harmonic transition-state theory on optB88-vdW//rev-vdW-DF2 run on loss of one I atom from adsorbed AlI3 to the Mo(111) surface, leaving AlI2* and I* (remark: the same calculation in rev-vdW-DF2 missed its lab check on barriers; it probably has a faster way to split) finished: log10 of the forward rate coefficient in s⁻¹ at 200 °C = 11.7, log10 of the forward rate coefficient in s⁻¹ at 300 °C = 11.8, log10 of the forward rate coefficient in s⁻¹ at 400 °C = 11.9, 300 °C reverse rate constant per site at unit coverages, log10(k/s⁻¹) = 6.4, reactive sticking coefficient at 300 °C (log10) = 0.0
harmonic transition-state theory on r2SCAN+rVV10//rev-vdW-DF2 run on reaction Mo((CH3)3CN)2(N(CH3)2)* → Mo((CH3)3CN)2* + N(CH3)2* on Si-terminated tetragonal MoSi2(112) (remark: the same calculation in rev-vdW-DF2 missed its lab check on barriers; the barrier may be too low, as DFT didn't follow the whole path) finished: log10 of the forward rate coefficient in s⁻¹ at 200 °C = 8.6, log10 of the forward rate coefficient in s⁻¹ at 300 °C = 9.5, log10 of the forward rate coefficient in s⁻¹ at 400 °C = 10.1, 300 °C reverse rate constant per site at unit coverages, log10(k/s⁻¹) = 0.5
harmonic transition-state theory on r2SCAN+rVV10//rev-vdW-DF2 run on *Al(CH3CH(CH2)CH3)3F → *Al(CH3CH(CH2)CH3)3 + *F on γ-TiAl(110) (Al-terminated) (remark: the same calculation in rev-vdW-DF2 missed its lab check on barriers; only an estimate, as no saddle converged; the slab's lower magnetic state isn't used) finished: log10 of the forward rate coefficient in s⁻¹ at 200 °C = -0.2, log10 of the forward rate coefficient in s⁻¹ at 300 °C = 2.1, log10 of the forward rate coefficient in s⁻¹ at 400 °C = 3.7, 300 °C reverse rate constant per site at unit coverages, log10(k/s⁻¹) = 8.0
harmonic transition-state theory on rev-vdW-DF2 run on the reaction cyclo[CCCH2CHCCHCH2CH]* + O* → cyclo[CCCH2CHCCCH2CH]* + OH* on Ir(111) (remark: this method missed its lab check on barriers; a much lower path may exist) finished: log10 k_fwd (s⁻¹ per site, unit coverages) at 200 °C = -1.0, log10 k_fwd (s⁻¹ per site, unit coverages) at 300 °C = 1.5, log10 k_fwd (s⁻¹ per site, unit coverages) at 400 °C = 3.3, 300 °C reverse rate constant per site at unit coverages, log10(k/s⁻¹) = 2.6
harmonic transition-state theory on rev-vdW-DF2 run on the reaction Me-amd* + N2H4* → HMe-amd* + NH2NH* on Ru(10-15), HMe-amd: N,N'-dimethylacetamidine, Me-amd: N,N'-dimethylacetamidinate (remark: this method missed its lab check on barriers) finished: log10 k_fwd (s⁻¹ per site, unit coverages) at 200 °C = 3.1, log10 k_fwd (s⁻¹ per site, unit coverages) at 300 °C = 4.5, log10 k_fwd (s⁻¹ per site, unit coverages) at 400 °C = 5.5, 300 °C reverse rate constant per site at unit coverages, log10(k/s⁻¹) = 5.2
harmonic transition-state theory on optB88-vdW//rev-vdW-DF2 run on surface reaction SiClN(C(CH3)(NCH3))(CH3)(ads) → SiN(C(CH3)(NCH3))(CH3)(ads) + Cl(ads) on RuSi(110) (CsCl structure type, Ru/Si termination) (remark: the same calculation in rev-vdW-DF2 missed its lab check on barriers; the surface itself rearranges) finished: log10 of the forward rate coefficient in s⁻¹ at 200 °C = 1.9, log10 of the forward rate coefficient in s⁻¹ at 300 °C = 3.8, log10 of the forward rate coefficient in s⁻¹ at 400 °C = 5.1
harmonic transition-state theory on optB88-vdW//rev-vdW-DF2 run on AlH(CH3)2Br(ads) → AlH(CH3)2(ads) + Br(ads) on Al-terminated Al3Ti(110) (remark: the same calculation in rev-vdW-DF2 missed its lab check on barriers) finished: log10 of the forward rate coefficient in s⁻¹ at 200 °C = 10.8, log10 of the forward rate coefficient in s⁻¹ at 300 °C = 11.2, log10 of the forward rate coefficient in s⁻¹ at 400 °C = 11.4, 300 °C reverse rate constant per site at unit coverages, log10(k/s⁻¹) = 11.2
harmonic transition-state theory on RPBE//rev-vdW-DF2 run on the reaction Zr(CH3NCH2)(N(CH3)2)2(Cp)* → Zr(N(CH3)2)2(Cp)* + CH3NCH2* on Si-terminated ZrSi2(021) (axes c < a < b) finished: log10 of the forward rate coefficient in s⁻¹ at 200 °C = 1.9, log10 of the forward rate coefficient in s⁻¹ at 300 °C = 3.9, log10 of the forward rate coefficient in s⁻¹ at 400 °C = 5.3, 300 °C reverse rate constant per site at unit coverages, log10(k/s⁻¹) = -0.2
harmonic transition-state theory on optB88-vdW//rev-vdW-DF2 run on the reaction SiH2N(CH3)2* → SiHN(CH3)2* + H* on Si-terminated NiSi2(111) (remark: the same calculation in rev-vdW-DF2 missed its lab check on barriers) finished: log10 of the forward rate coefficient in s⁻¹ at 200 °C = 6.1, log10 of the forward rate coefficient in s⁻¹ at 300 °C = 7.3, log10 of the forward rate coefficient in s⁻¹ at 400 °C = 8.2, 300 °C reverse rate constant per site at unit coverages, log10(k/s⁻¹) = 6.5
harmonic transition-state theory on rev-vdW-DF2 run on reaction Rh(Me-amd)* + O* → Rh(CH3NC(CH3)NCH2)* + OH* on Rh(111), Me-amd: N,N'-dimethylacetamidinate (remark: this method missed its lab check on barriers) finished: log10 k_fwd (s⁻¹ per site, unit coverages) at 200 °C = 2.5, log10 k_fwd (s⁻¹ per site, unit coverages) at 300 °C = 4.1, log10 k_fwd (s⁻¹ per site, unit coverages) at 400 °C = 5.3, 300 °C reverse rate constant per site at unit coverages, log10(k/s⁻¹) = 3.3
harmonic transition-state theory on RPBE//rev-vdW-DF2 run on the reaction MoNF* → MoN* + F* on Mo/N-terminated β-Mo2N(001) finished: log10 of the forward rate coefficient in s⁻¹ at 200 °C = -2.0, log10 of the forward rate coefficient in s⁻¹ at 300 °C = 0.6, log10 of the forward rate coefficient in s⁻¹ at 400 °C = 2.4, 300 °C reverse rate constant per site at unit coverages, log10(k/s⁻¹) = 7.9
harmonic transition-state theory on rev-vdW-DF2 run on CCC* → C2* + C* step on silicon-terminated C54-TiSi2(111) (remark: this method missed its lab check on barriers; the surface itself rearranges) finished: log10 of the forward rate coefficient in s⁻¹ at 200 °C = 0.5, log10 of the forward rate coefficient in s⁻¹ at 300 °C = 2.8, log10 of the forward rate coefficient in s⁻¹ at 400 °C = 4.4, 300 °C reverse rate constant per site at unit coverages, log10(k/s⁻¹) = 3.5